Ra2CdNpO6 (space group Fm-3m)
functional: r²SCAN
effective mass of electrons: 31.00 mₑ